Computed values

ThY$_2$Si$_4$ [Immm, #71] was studied in r2SCAN meta-GGA, where its yttrium 4d occupation number per atom equals 2.2, its DOS-weighted average of E − E$_F$ over occupied Y 4d states equals -2.27 eV, its thorium 6d occupation number per atom equals 2.9, its DOS-weighted average of E − E$_F$ over occupied Th 6d states equals -3.02 eV, its thorium 5f occupation number per atom equals 0.6 and its DOS-weighted average of E − E$_F$ over occupied Th 5f states equals -1.61 eV.